| compound | space group | case | theory | density of states within about 0.4 eV of the Fermi energy [states/eV per atom] |
|---|---|---|---|---|
| Ti<sub>2</sub>GaAl | Pmm2, #25 | uniaxial strain ∥ [100]: +3%, transverse dimensions constant | WC | 0.788 |